DFT results

Calculations on trigonal Ga2AlN2As [P3m1, #156] with r²SCAN yield a ΔHf of -0.49 eV atom⁻¹.